Calculated properties

crystal  system  theory  remark  XPS chemical shift of Zn 2p3/2 from the substrate component [eV]
hydroxylated w-ZnO(0001) with a bridging OH coverage of 5.6 nm⁻²  surface Zn atom (bonded to 3 O, and to N of the adsorbate; 1.2 Å below the adsorbate-free surface's top heavy atom; one of 2 alike) beside the adsorbed product of the step O-H* + Hf(NMe2)4 → O-Hf(NMe2)3* + HNMe2, at a coverage of 0.92/nm²  HSE06 ΔSCF on r2SCAN+rVV10 geometries  its lab check passed, but had no case like this; the slab has an unscreened polarization field; the slab's own field lowers the top's lines by roughly 0.2 eV against the substrate's; the product may have lower forms  0.11